Simulation summary

Calculations on K2CuC2O6 [Fdd2] with HLE16 yield a total magnetic moment per atom of 0.1 μB/atom. Calculations on cubic CoRu7 [Fm-3m] (same cell size and shape as CoNi7) with r²SCAN yield a computed Eg of 0.0 eV. With MACE-MPA-0 (machine-learned potential), we obtain for hexagonal Ti4GaC2Se [P-6m2] a G_Hill of 103.3 GPa, a VRH Young's modulus of 253.2 GPa, an elastic stiffness c11 of 301.1 GPa, an elastic stiffness c12 of 91.43 GPa, an elastic stiffness c13 of 87.34 GPa and an elastic stiffness c33 of 252.3 GPa. With GGA-PBEsol, we obtain for hexagonal CrN (chromium mononitride) [P6_3/mmc] a formation energy of -0.8 eV atom⁻¹. Measurements on CrN (Fm-3m) find a formation enthalpy of -123.1 kJ/mol, or -0.6379 eV/atom (298 K).